DD-PBE0 predicts that amorphous In2O3 (in cells of 150 atoms) (remark: a learned potential made the glass) has a high-frequency dielectric constant of 4.20.